{"formula": "Zn₅Cu₄Zr₂", "sg": "Fmmm", "xc": "r²SCAN", "volume-normalized absorption cross section of a small nanosphere in water (400–700 nm) [μm²/μm³]": 17, "volume-normalized absorption cross section of a small nanosphere in water (700–1350 nm) [μm²/μm³]": 3.5}
{"formula": "C20H17ClN2O4", "sg": "P1", "xc": "r2SCAN+rVV10", "C 2p PDOS per atom integrated over occupied states": 2.8, "mean energy of the filled carbon 2p states measured from the valence band edge [eV]": -4.35, "H 1s PDOS per atom integrated over occupied states": 0.7, "mean energy of the filled hydrogen 1s states measured from the valence band edge [eV]": -5.36, "O 2p PDOS per atom integrated over occupied states": 4.7, "mean energy of the filled oxygen 2p states measured from the valence band edge [eV]": -3.09}